Simulation summary

Task: estimate the r²SCAN-D4//ωB97X-D3(BJ) result for the gas-phase dissociative ionization e⁻ + RuMeF3 → RuF3 + CH3⁺ + 2 e⁻ (remark: not checked against measurements; a ground state's spin is unsure).
Answer: minimum energy thermochemically required for the reaction at 0 K 12.29 eV

Q: What does CCSD(T)//ωB97X-D3(BJ) give for the gas-phase dissociative electron attachment e⁻ + AlMe(OSiH3) → AlMe + SiH3O⁻ (remark: not checked against measurements)?
A: The minimum energy thermochemically required for the reaction at 0 K is 1.03 eV.

Task: estimate the r²SCAN-D4//ωB97X-D3(BJ) result for the gas-phase dissociative ionization e⁻ + Ru(EtCp)Et(CO)2 → Ru(EtCp)Et(CO) + CO⁺ + 2 e⁻ (remark: not checked against measurements).
Answer: minimum energy thermochemically required for the reaction at 0 K 15.61 eV

Q: What does PBE0-D3(BJ)//ωB97X-D3(BJ) give for the gas-phase ion-pair formation e⁻ + Ta(NtBu)(OH) → Ta(NtBu)⁺ + OH⁻ + e⁻ (remark: not checked against measurements; a ground state's spin is unsure)?
A: The minimum energy thermochemically required for the reaction at 0 K is 10.27 eV.

Task: estimate the r²SCAN-D4//ωB97X-D3(BJ) result for electron-impact dissociative attachment of WH2Cl4 gas forming WHCl4 and H⁻ (remark: not checked against measurements).
Answer: minimum energy thermochemically required for the reaction at 0 K 1.37 eV

Q: What does PBE0-D3(BJ)//ωB97X-D3(BJ) give for the Mo(CO)⁻ + H dissociation channel of electron attachment to an isolated MoH(CO) molecule (remark: not checked against measurements; a ground state's spin is unsure)?
A: The minimum energy thermochemically required for the reaction at 0 K is 1.93 eV.

Q: What does r²SCAN-D4//ωB97X-D3(BJ) give for the gas-phase dissociative ionization e⁻ + GeH2(tBu) → GeH2⁺ (as loosely held pieces) + tBu + 2 e⁻ (remark: not checked against measurements)?
A: The minimum energy thermochemically required for the reaction at 0 K is 10.67 eV.

Task: estimate the B2GP-PLYP-D3(BJ)//ωB97X-D3(BJ) result for the WCl4⁻ + S dissociation channel of electron attachment to an isolated WSCl4 molecule (remark: not checked against measurements).
Answer: minimum energy thermochemically required for the reaction at 0 K 2.36 eV